First-principles data

When triclinic ordered Cs$_{0.5}$K$_{0.5}$SbS$_{0.5}$Se$_{1.5}$ [#1] is calculated with r2SCAN, the highest zone-centre vibration of the computed cell is 323.2 cm⁻¹ and the energy of mixing from K2Sb2SSe3 and Cs2Sb2SSe3 in the P1 structure is 20.13 meV/atom.
When trigonal Pt$_2$SnSe$_6$ [#164] ((0001) plane strained biaxially by +1.5%, remaining dimensions unchanged) is calculated with rVV10, the lowest optical phonon at the zone centre (negative if imaginary) is 21.72 cm⁻¹.
When Ga3AlPAs3 [P3m1] is calculated with PBE0, the calculated smallest direct gap is 2.338 eV.
When monoclinic ordered SrSn$_2$Sb$_{0.5}$As$_{1.5}$ [#8] is calculated with PET-OMAD-S (machine-learned potential), the volume is 28.2 Å³ per atom.
When orthorhombic ordered Cd$_{0.5}$Zn$_{0.5}$Se$_{0.5}$Te$_{0.5}$ [#24] (at p = 8 GPa) is calculated with LDA, the volume is 24.4 Å³ per atom.
When Cs₂ZnF₄ [I4/mmm, no. 139] is calculated with HSEsol+SOC, the elastic constant C33 is 50.03 GPa, the elastic constant C44 is 9.65 GPa, the Poisson's ratio (Hill average) is 0.307, the longitudinal speed of sound in a polycrystal is 3.273 km/s, the transverse speed of sound in a polycrystal is 1.729 km/s and the elastic Debye temperature is 218.2 K.
When trigonal YSc$_2$N$_3$ [#164] is calculated with r2SCAN, the calculated band gap is 0.37 eV.
When monoclinic ordered Cd$_{0.5}$Zn$_{0.5}$Se$_{0.25}$Te$_{0.75}$ [#8] is calculated with PET-MAD-S 1.6 (machine-learned potential), the bulk modulus is 44 GPa.